Formula, Case, Functional, Remark, Result
reaction HfCp2N* → HfCpN* + (Cp)* on Hf/N-terminated HfN(100), -, RPBE//rev-vdW-DF2, "an adsorbate's ring lies on the surface, and has nearly left its metal", "forward barrier Ea,fwd, referenced to the adsorbed reactant 0.24 eV"
reaction Rh(MeCp)(chd)* → Rh(cyclo[C(CH2)CHCHCHCH])(chd)* + H* on Rh(211) precovered with 7.9 NH per nm², "1.78 nm² cell, chd: 1,3-cyclohexadiene", optB88-vdW//rev-vdW-DF2, the same calculation in rev-vdW-DF2 missed its lab check on clean surfaces' barriers, "forward barrier Ea,fwd, referenced to the adsorbed reactant 1.61 eV; TS energy vs. gas-phase reactant 0.39 eV"
the reaction chd* → cyclo[CH2CHCHCHCHCH]* + H* on Ru(0001) precovered with 11.8 H per nm², "1.02 nm² cell, chd: 1,3-cyclohexadiene", rev-vdW-DF2, this method missed its lab check on clean surfaces' barriers, "forward barrier Ea,fwd, referenced to the adsorbed reactant 0.27 eV; ΔΔE_TS (covered − clean, each vs. gas phase) 0.98 eV"
reaction Ni(iPr-amd)2* → Ni(CH3CH(CH2)NC(CH3)NCH(CH3)CH3)(iPr-amd)* + H* on Al/Ni-terminated NiAl(110) precovered with 21.9 Ni per nm², "1.64 nm² cell, iPr-amd: N,N'-diisopropylacetamidinate", optB88-vdW//rev-vdW-DF2, "the same calculation in rev-vdW-DF2 missed its lab check on clean surfaces' barriers; the barrier may be far too high, as the path may not begin at the reactant's lowest pose; the surface itself rearranges; the program warned about an electronic state", "forward barrier Ea,fwd, referenced to the adsorbed reactant 1.26 eV; TS energy vs. gas-phase reactant -3.54 eV"